Calculated properties

| formula | symmetry | functional | result |
|---|---|---|---|
| Nd3Au3Sb4 | I-43d | r2SCAN+rVV10 | one-dimensional rms displacement of Nd atoms at 298 K 0.088 angstrom; one-dimensional rms displacement of Au atoms at 298 K 0.093 angstrom; one-dimensional rms displacement of Sb atoms at 298 K 0.082 angstrom |
| magnesium beryllium telluride (MgBe$_2$Te$_3$) | Cc, no. 9 | r2SCAN+rVV10 | one-dimensional rms displacement of Mg atoms at 298 K 0.118 angstrom; one-dimensional rms displacement of Be atoms at 298 K 0.111 angstrom; one-dimensional rms displacement of Te atoms at 298 K 0.098 angstrom |
| scandium rhodium oxide (Sc$_3$RhO$_6$) | R-3, no. 148 | r2SCAN | one-dimensional rms displacement of Sc atoms at 298 K 0.064 angstrom; one-dimensional rms displacement of Rh atoms at 298 K 0.053 angstrom; one-dimensional rms displacement of O atoms at 298 K 0.072 angstrom |
| lithium chromium chloride (Li$_2$CrCl$_4$) | C2/m, no. 12 | r2SCAN+U | one-dimensional rms displacement of Li atoms at 298 K 0.202 angstrom; one-dimensional rms displacement of Cr atoms at 298 K 0.123 angstrom; one-dimensional rms displacement of Cl atoms at 298 K 0.131 angstrom |